adsorbed Co(CO)₄ on CoSi(100) (mixed Co/Si termination, Co precoverage 20.5 nm⁻²), 1.17 nm² cell | rev-vdW-DF2 (remark: an adsorbed state may be short-lived; it may split as it lands) | shortest adsorbate-surface Co-Co bond length 2.41 Å | d(C_ads–Co_surf), shortest 1.83 Å | d(O_ads–Co_surf), shortest 1.95 Å | r_max(Co–C), adsorbate-internal bonds 1.98 Å | r_max(C–O), adsorbate-internal bonds 1.30 Å
Co(tmeda)(CH3)Cl adsorbed on Co(0001), tmeda: tetramethylethylenediamine | rev-vdW-DF2 (remark: some starts fell apart, so it may be short-lived) | shortest adsorbate-surface Co-Co bond length 2.38 Å | d(Cl_ads–Co_surf), shortest 2.35 Å | intramolecular Co–C bond length of the adsorbed species 1.96 Å | r_max(C–N), adsorbate-internal bonds 1.49 Å | length of the C–C bond in the adsorbed state 1.51 Å | intramolecular Co–N bond length of the adsorbed species 2.11 Å